Simulation summary

## orthorhombic intermetallic La2Zn4GaAl3 (C222), Hf-for-La substitution, substitution level 1/6
GGA-PBEsol results
remark: doubtful
substitution energy: 2.04 eV

## stannite Cu2CdGeSe4 (I-42m), Sn-for-Se substitution, substitution level 1/16
PBEsol+D3(BJ) results
remark: doubtful: it includes the strain energy of another functional's geometry
substitution energy: 1.84 eV

## Pb7Se2Te5 (P-1), neutral Li interstitial, 28-atom cell
DFT-LDA results
computed widest gap near the Fermi level: 0.525 eV
computed gap between filled and empty levels: 0.000 eV

## monoclinic In4S3Se3 (Pm)
r2SCAN+D3(BJ) results
volume: 25.5 Å³/atom

## trigonal BiSb23Te24 (P3m1)
HSE06+D3(BJ) results
remark: doubtful: the k-points may have missed a band edge, or a crossing of bands
computed gap between filled and empty levels: 0.053 eV

## hexagonal intermetallic Mn3Ni (10-10) (P63/mmc), 8.5 Å thick film
GGA-PBEsol results
work function: 4.89 eV

## orthorhombic sodium nickel oxide NaNiO2 (1 0 0) (Pmmn), 4.2 Å thick film
GGA-PBEsol results
remark: doubtful
surface energy: 2.14 J/m2

## SnGe2SiO8 (Cmmm), neutral Ge vacancy, 24-atom cell, from the pure elements
GGA-PBEsol results
formation energy: 10.98 eV

## trigonal SrBeSbH (11-20) (P3m1), 4.2 Å thick film
HSE06 hybrid DFT results
distance between the film's outermost nuclei: 4.031 Å
shortest distance between two atoms: 1.417 Å

## cubic Li4YLu3Pt4Ge4 (P-43m)
PET-OMAD-S (machine-learned potential) results
shear modulus (Hill average): 29.25 GPa
Young's modulus (Hill average): 80.59 GPa
highest zone-centre vibration of the computed cell: 343.2 cm⁻¹
energy of mixing from LiLuPtGe and LiYPtGe in the F-43m structure: 0.21 meV/atom
Poisson's ratio (Hill average): 0.378
longitudinal speed of sound in a polycrystal: 3.716 km/s

## ScPd (Cmcm)
GGA-PBEsol results
computed band gap: 0.00 eV
measured: ScPd (CsCl type, Pm-3m): band gap = 0 eV (a metal, no gap)

## orthorhombic AuAsTe (Pnma)
GGA-PBEsol results
density of states within about 0.4 eV of the Fermi level: 0.306 states/eV per atom